Calculated properties

Formula, Symmetry, Case, Functional, Remark, Result
polar Pca2₁ Hf0.5Zr0.5O2 with cation-site fractions of 6.25% Ca and 12.5% Ta, -, "stress-free, one quasi-random Hf13Zr13Ta4Ca2O64 cell, uniform polarization reversal with the polar and spacer layers swapping roles", r2SCAN+rVV10, not checked against measurements, ferroelectric switching barrier 56.4 meV per formula unit; E_reversed − E_initial (dopants fixed in place) 4.7 meV per formula unit; spontaneous polarization P_s (half the switched charge along c) 53.4 μC/cm²
sapphire (Al2O3), -, "carbon–calcium defect pair (C_Al–Ca_Al), charge +1, spin 1/2, about C1 symmetry, nucleus: Al with 6 O at 1.84 to 1.97 Å, 3.85 Å from the atom with the most spin", DD-PBE0 on HSE06 geometries, "a lower, rearranged state exists", net unpaired spin inside the atomic Voronoi polyhedron 0.010 electrons
five-coordinate site of FeF3(01-12), -, "reaction Fe* + 3 F* + 3 Al(CH3)3(g) → Fe vacancy + Fe(CH3)3(g) + 3 AlF(CH3)2(g) at a top Fe atom (originally bonded to 5 F), 1.33 nm² cell", rev-vdW-DF2//r2SCAN+rVV10, r2SCAN+rVV10 missed its lab check on which materials etch, overall reaction energy per removed atom 1.68 eV
hafnon (HfSiO4), -, "substitutional vanadium impurity at the hafnium site, charge 0, spin 1/2, about D2d symmetry, nucleus: Si with 4 O at 1.63 Å, 2.94 Å from the atom with the most spin, mean of 2 alike", PBEsol on HSE06 geometries, -, net unpaired spin inside the atomic Voronoi polyhedron 0.000 electrons
MgO, -, "gallium–titanium defect pair (Ga_Mg–Ti_Mg), in its lowest form at each charge", DFT-r2SCAN, the pair may not be bound; the supercell may bias an open shell's anisotropy; not checked against measurements, "(dE_f/dε_∥)_min over orientations, (001) biaxial strain, tension positive, q = +2, E_F = E_VBM -75 meV/%; maximum dE_f/dε over defect orientations for biaxial tensile strain in the (001) plane, q = +2, E_F at the VBM -37 meV/%; strain derivative of the defect formation energy for uniaxial stress along [110] (tensile strain positive), charge state +2, E_F at the VBM, minimum over defect orientations -40 meV/%; maximum strain derivative of the defect formation energy over orientations, uniaxial tension along [110], charge state +2, Fermi level at the VBM -18 meV/%"
amorphous In-Ga-Zn oxide (In:Ga:Zn = 3:2:1), -, "O atom (bonded to 3 In and 1 Ga; 2.68 Å from the defect) at an O vacancy holding two H (charge +2; as one H on metal and a hydroxyl; the missing O was bonded to 3 In and 1 Ga; nearest metals In at 2.1 Å, In at 2.2 Å, Ga at 2.4 Å, In at 2.4 Å and Ga at 3.7 Å)", HSE06 on r2SCAN geometries, such values missed their lab check; a learned potential made the glass, ¹⁷O quadrupole coupling C_Q (eQV_zz/h) 2.58 MHz
chlorine-terminated Ge(001)-2×1 surface, -, "reaction AsH3(g) + Cl* → AsH2* + HCl(g) (exchange with a surface group; the two bonds swap partners) at a surface Sn atom next to Ge, 2.56 nm² cell", transition-state theory on r2SCAN+rVV10, not checked against measurements, "log10 of the number of barrier crossings per second per free site from the gas at 1 Torr, 300 °C -3.3; log10 of the number of barrier crossings per second per free site from the gas at 1 Torr, 400 °C -2.5; log10 of the number of barrier crossings per second per free site from the gas at 1 Torr, 500 °C -1.9; log₁₀ of the first-order rate constant for reaction from the adsorbed state, in s⁻¹, at 300 °C 5.6"
monoclinic HfO2, -, "substitutional selenium impurity at the oxygen site, charge +3, spin 1/2, on the O site with 3 Hf at a mean 2.08 Å, about C1 symmetry, nucleus: Hf with 6 O at 2.00 to 2.30 Å and 1 Se at 2.55 Å, 2.55 Å from the atom with the most spin", DFT-HSE06, this charge is never the stable one, net unpaired spin inside the atomic Voronoi polyhedron 0.001 electrons; d-orbital spin population in the atom's PAW sphere -0.002 electrons
InP, -, "substitutional chromium impurity at the indium site, net spin 3 μB at charge 0 and 4 μB at charge -1", DFT-HSE06, "from an extrapolated curve; such barriers missed their lab check, and real ones can be far lower", "electron capture barrier E_b (classical, CCD, initial charge state q = 0) 0.18 eV; classical barrier to hole trapping by the defect in charge state -1, from configuration-coordinate curves 0.47 eV"
gas-phase ligand exchange Ir(acac)(cod) + TiCl4 → Ir(cod)Cl + Ti(acac)Cl3, -, "acac: acetylacetonate, cod: 1,5-cyclooctadiene", transition-state theory with Eckart tunneling on ωB97M-V//ωB97X-D3(BJ), "not checked against measurements; overstated, as the saddle lies below the reactants", common logarithm of the limiting high-pressure reaction probability per collision at 100 °C -6.1; common logarithm of the limiting high-pressure reaction probability per collision at 200 °C -6.2; common logarithm of the limiting high-pressure reaction probability per collision at 300 °C -6.2; common logarithm of the limiting high-pressure reaction probability per collision at 400 °C -6.2
a C vacancy with added 2 H near the interface of nitrided SiO2 on the polar faces of 4H-SiC, -, "3.8 Å into the 4H-SiC from interface 1, the Si face, (0001), of 4H-SiC against nitrided SiO2", DFT-HSE06, one site in one model, net magnetic moment (spin only) in charge state -2 0.00 Bohr magnetons
wurtzite GaN, P63mc, "Be on Ga's site next to Fe on Ga's site, in its lowest form at each charge", DD-r2SCAN, its two charges lie on unlike sites or axes; not checked against measurements, "trap level E_t − E_v (+/0) 0.16 eV; shift per unit pressure of the (+1/0) defect level measured from the valence band edge, E_T − E_V 2 meV/GPa; ∂(E_CBM − ε(+1/0))/∂P 36 meV/GPa"
"hydroxylated monoclinic ZrO2(-111), with 4.5 bridging OH per nm²", -, "reaction O-H* + O-Zr(NEt2)3* → (O)2Zr(NEt2)2* + HNEt2 (later ligand exchange; following O-H* + Zr(NEt2)4 → O-Zr(NEt2)3* + HNEt2; the grafted Zr is bonded to two O of the surface), 1.33 nm² cell", rev-vdW-DF2//r2SCAN+rVV10, r2SCAN+rVV10 missed its lab check on barriers, "activation energy 0.97 eV; activation barrier for the reverse reaction, starting from the adsorbed products 0.38 eV"
c-In2O3, -, "substitutional technetium impurity at the indium site, on the In site with 6 O neighbours at a mean 2.19 Å, net spin 1 μB at charge +3 and 2 μB at charge +2", DFT-HSE06, such values missed their lab check, emission linewidth at 0 K for electron capture by the +3 charge state 0.51 eV
amorphous-phase MgSiO3, -, "one N2 molecule, at one cell's bottleneck, in a ring of 3 Mg, 3 Si and 6 O atoms, centred 1.32 Å from the nearest atom of the undisturbed glass, closest contact N to Mg 2.33 Å", r2SCAN+rVV10, "a learned potential made the glass; bonds of the glass change; a lower path may be missing; the top is approximate, as no saddle converged", "length of the diffusive jump over the energy barrier 3.5 Å; max net atomic shift over the hop (glass atoms only) 2.0 Å; E_TS − E(shallower site) for that single hop at coarser settings 0.32 eV; barrier height of that single hop above the lower of its two minima, at coarser numerical settings 2.96 eV"
bare Mo(110), -, "N atom (in C2H6N; bonded to 2 C, and to 2 Mo of the surface) of reacted W(NtBu)2(NMe2)2 (split into C10H24N3W (on Mo) and C2H6N (on Mo)), coverage 0.65 per nm²", RPBE ΔSCF on r2SCAN+rVV10 geometries, "its lab check passed, but had no case like this; other products may be lower", "N 1s binding energy (referenced to the Fermi level, calibrated to one measured line) 398.53 eV"